First-principles data

gaseous SnBr3I, name: tribromoiodotin
functional: ωB97M-V//ωB97X-D3(BJ)
energy of the relaxed cation relative to the cation at the neutral geometry: -0.53 eV
anion relaxation energy (E_relaxed − E_neutral geometry): -0.98 eV

gaseous SnMe2, name: dimethyltin
functional: ωB97M-V//ωB97X-D3(BJ)
energy of the relaxed cation relative to the cation at the neutral geometry: -0.35 eV
anion relaxation energy (E_relaxed − E_neutral geometry): -0.06 eV

gaseous COS, name: carbonyl sulfide
functional: ωB97M-V//ωB97X-D3(BJ)
energy of the relaxed cation relative to the cation at the neutral geometry: -0.12 eV

gaseous ReO3Me, name: methyltrioxorhenium
functional: ωB97M-V//ωB97X-D3(BJ)
E(cation//rearranged cation) − E(cation//neutral): -1.78 eV
anion relaxation energy (E_relaxed − E_neutral geometry): -0.41 eV